zinc-blende AlP / PBE+D3(BJ) / cell volume per atom: 20.3 Å³/atom
AlPb2TaO6 [Pmm2] / SevenNet-l3i5 (machine-learned potential) / formation energy from the elements: -2.20 eV atom⁻¹
ilmenite-type MgGeO3, at a pressure of 2.5 GPa / PBE (remark: doubtful: the cell isn't fully relaxed) / effective mass of electrons: 0.31 mₑ
ordered Ge0.125Si0.875 [R3m], lattice parameters set to SnSi7 values / r2SCAN / lowest optical-branch frequency at the BZ center (negative for an imaginary mode): 84.85 cm-1